Computed values

- Ti4C2SbP [P-6m2], Vac_P^{0} center, relative to the pure elements, supercell of 32 atoms: MS-PBEl (remark: doubtful: it includes the strain energy of another functional's geometry) formation energy E_f 2.6 eV